Formula & Symmetry & System & Method & Remark & Result \\
\hline
gaseous GaH2(OEt) & - & name: ethoxodihydridogallium & PBE0-D3(BJ)//ωB97X-D3(BJ) & not checked against measurements & vertical ionization energy 9.88 eV; adiabatic ionization energy 9.02 eV; adiabatic electron affinity 0.32 eV; anion vertical detachment energy 1.16 eV \\
*NH3 → *NH2 + *H on NH*-precovered Mo(110), 12.5 NH* nm⁻² & - & supercell area of 1.12 nm² & rev-vdW-DF2 & - & N-H distance in the transition state (breaking bond) 1.52 Å; magnitude of the transition state's imaginary frequency (rigid slab) 1193 cm-1; net Bader charge on the adsorbate in the transition state -0.52 e; zero-point correction to the forward barrier -0.23 eV \\
gaseous GeF2(OH)⁻ & - & singlet, anion of: difluoro(hydroxo)germanium & ωB97X-D3(BJ) & - & Hirshfeld charge on the Ge atom 0.07 e; Hirshfeld charge on each F atom -0.37 e; Hirshfeld charge on the hydroxo ligand -0.32 e \\
orthorhombic PdMg2La & Cmcm & r2SCAN-relaxed structure, a < c < b & LAK & - & ballistic conductance per area (across the (111) plane) 0.399 ×10¹⁵ S/m² \\
tetragonal NbAs & I4_1md & free-standing (001) slab, 1.18 nm thick,, thickness: 8 atomic layers, termination: asymmetric (Nb on top), adsorbate: O (ordered, top side only), coverage: 8.3 atoms/nm² & DFT (r2SCAN) & this method missed its lab check on elements' work functions & work function (mean of the top and bottom faces) 5.29 eV \\
polar Pca2₁ phase of Hf0.5Zr0.5O2 with 6.25 cat.% Sc and compensating vacancies on 1.56% of O sites & - & biaxially strained (-3%) (111) film, one Hf15Zr15Sc2O63 special quasi-random supercell, monodomain state, direction 1 the long axis and direction 3 the polar axis, with P measured from fluorite & r2SCAN+rVV10 & not checked against measurements & piezoelectric constant d33,f of a clamped film (along its normal) -3.63 pm/V \\
Mo((CH3)3CN) adsorbed on Mo/Si-terminated tetragonal MoSi2(110) & - & - & optB88-vdW//rev-vdW-DF2 & the same calculation in rev-vdW-DF2 missed its lab check & formation energy (against Mo(s), CH4(g), NH3(g) and H2(g)) 3.14 eV \\
fluorinated bixbyite Y2O3(111) surface (3.1 bridging F/nm²) & - & - & HSE06 ΔSCF on r2SCAN+rVV10 geometries & its lab check passed, but had no case like this & core-level O 1s binding energy (interior line, about 4 Å deep, from the vacuum level, calibrated to one measured line) 533.92 eV \\
P in place of one W atom 1.5 Å below the W(100) surface & - & - & BEEF-vdW on rescaled rev-vdW-DF2 geometries & the same calculation in rev-vdW-DF2 missed its lab check on pure metals & substitution energy (P taken from gaseous PH3 minus 3/2 H2, W returned to solid W) 0.43 eV; segregation energy (from the like site 4.6 Å deep, negative if this site is favored) -1.26 eV \\
neutral Co atom interacting with a neutral Sr atom in vacuum & - & spin-polarized (unrestricted), lowest state found & scalar-relativistic r2SCAN & - & net number of unpaired spins (1.3 Å apart) 1; net number of unpaired spins (1.4 Å apart) 1; net number of unpaired spins (1.5 Å apart) 1; net number of unpaired spins (1.6 Å apart) 1; net number of unpaired spins (1.8 Å apart) 1 \\
H-covered AlN(0001) & - & reaction Ga(CH3)3(g) + H* → Ga(CH3)2* + CH4(g) (exchange with a surface group; the molecule's C atom bonds to the surface group's H atom, and the rest of the molecule stays on the surface) at a surface Al atom, H on three top atoms in four, 1.00 nm² cell & RPBE//r2SCAN+rVV10 & not checked against measurements; other bonds change too; the product isn't quite the equation's & reaction energy (from the separated reactants to the separated products) 0.58 eV; reaction energy (from the separated reactants to the adsorbed products, before desorption) 0.65 eV; desorption energy of the gaseous product -0.08 eV \\
bare TiN(100) & - & reaction [C6H6N]* + Ru(tmm)(CO)3 → [C6H6N]Ru(tmm)(CO)2* + CO (Ru(tmm)(CO)3 = tricarbonyl(trimethylenemethane)ruthenium) at a full inhibitor layer of aniline (bound by aniline → C6H6N* + ½ H2; 4.5 per nm²), 1.78 nm² cell, gas at 10 Pa & transition-state theory on optB88-vdW//r2SCAN+rVV10 & not checked against measurements; from a constrained structure, not a true saddle; its electronic state is in doubt; the final products' energy is unknown; with estimated vibrations & log10 of the net rate per site in s⁻¹, ignoring competing reactions (150 °C) -65.1; log10 of the net rate per site in s⁻¹, ignoring competing reactions (250 °C) -53.2; log10 of the net rate per site in s⁻¹, ignoring competing reactions (350 °C) -45.0 \\
the aqueous reaction CH3C(O)OOH + Si(OH)3(AsH2) → CH3COOH + Si(OH)3(OAsH2) & - & undissociated molecules at 1 mol/L in pure water, no explicit solvent & r2SCAN-D4/SMD//B3LYP-D4 & checked against only a few measurements & Gibbs energy of reaction at 25 °C -379.3 kJ/mol \\
hexagonal Re & P6_3/mmc & vacancy-mediated W diffusion, substitutional on the Re site, paired with V_Re & optB86b-vdW on r2SCAN geometries & not checked against measurements & migration barrier (in all three dimensions) 1.72 eV; top of the highest hop in which the guest moves (above the lowest guest-vacancy pair) 1.12 eV; solute-vacancy binding energy (positive if they attract) 0.09 eV \\
reaction (Cp)* → cyclo[CCHCHCHCH]* + H* on Ni-terminated δ-Ni2Si(100) (axes b < a < c) & - & - & harmonic transition-state theory on RPBE//rev-vdW-DF2 & - & log10 of the forward rate constant in s⁻¹ (200 °C) 2.1; log10 of the forward rate constant in s⁻¹ (300 °C) 3.9; log10 of the forward rate constant in s⁻¹ (400 °C) 5.2; log10 of the backward rate constant in s⁻¹ (300 °C, per site at unit coverages) 9.2 \\
the reaction H2* → 2 H* on Ru(0001) precovered with 0.6 cymene per nm² & - & 1.59 nm² cell, cymene: p-cymene & harmonic transition-state theory on RPBE//rev-vdW-DF2 & - & log10 of the backward rate constant in s⁻¹ (300 °C, per site at unit coverages) 8.5; log10 of the reaction probability per collision from the gas (300 °C, if the layer doesn't block it) -0.1 \\
GeH2⁻ formation through loss of neutral PH3 in DEA to gaseous GeH2(PH3) & - & - & r2SCAN-D4//ωB97X-D3(BJ) & not checked against measurements & thermochemical threshold energy at 0 K -0.26 eV \\
RhH* → Rh* + H* on the Al,Rh-terminated (110) face of RhAl & - & - & harmonic transition-state theory on RPBE//rev-vdW-DF2 & - & log10 of the forward rate constant in s⁻¹ (200 °C) 11.7; log10 of the forward rate constant in s⁻¹ (300 °C) 11.9; log10 of the forward rate constant in s⁻¹ (400 °C) 12.1; log10 of the backward rate constant in s⁻¹ (300 °C, per site at unit coverages) 11.8 \\
otherwise bare InP(001)-(2×4) with surface heterodimers & - & reaction H2(g) + CH3* → H* + CH4(g) (exchange with a surface group; the molecule's H atom bonds to the surface group's C atom, and the rest of the molecule stays on the surface) at a surface In atom, neighbouring P site occupied by H, cell area 2.77 nm² & HSE06-D3(BJ)//r2SCAN+rVV10 & not checked against measurements & adsorption energy before reaction (negative if bound) -0.08 eV; reaction energy (from the separated reactants to the separated products) -0.49 eV; reaction energy (from the separated reactants to the adsorbed products, before desorption) -0.65 eV; desorption energy of the gaseous product 0.16 eV \\
tetragonal TaP & I4_1md & free-standing (112) slab, 0.43 nm thick,, asymmetric slab of 4 atomic layers, Ta-terminated top surface & PBEsol on rescaled r2SCAN geometries & - & density of states at the Fermi level 0.0916 states/(eV atom) \\
α-cristobalite SiO2(101) terminated by 4.9 non-geminal single silanol groups per nm² & - & reaction O-HfBr3* + H2O + H2O → O-HfBr2(OH)* + HBr + H2O (co-reactant's ligand exchange; following O-H* + HfBr4 → O-HfBr3* + HBr; the grafted Hf is bonded to one O and one OH of the surface), 1.63 nm² supercell & r2SCAN+rVV10 & the saddle covers only part of the step & zero-point correction to the activation barrier (from the adsorbed state) -0.12 eV; zero-point correction to the transition-state energy (relative to the separated reactants) 0.12 eV \\
otherwise Cl-covered Si(001)-2×1 & - & reaction Ge2H6(g) → GeH3* + GeH3* (dissociative adsorption) at the two atoms of one dimer (bare Si and bare Si), 2.36 nm² cell & HSE06-D3(BJ)//r2SCAN+rVV10 & not checked against measurements & adsorption energy before reaction (negative if bound) -0.97 eV; reaction energy (from the separated reactants to the product) -2.89 eV \\
the gas-phase reaction Ni(PF3)2 → Ni(PF3) + PF3 & - & - & a collision-limit estimate on PBE0-D3(BJ) & not checked against measurements & log10 of an upper bound on the high-pressure rate constant in s⁻¹ (200 °C) -0.1; log10 of an upper bound on the high-pressure rate constant in s⁻¹ (300 °C) 3.1; log10 of an upper bound on the high-pressure rate constant in s⁻¹ (400 °C) 5.2 \\
gaseous Zr(OiPr)2 & - & name: diisopropoxozirconium & ωB97M-V without VV10//ωB97X-D3(BJ) & a ground state's spin is unsure; spin-contaminated & dipole moment 2.11 D \\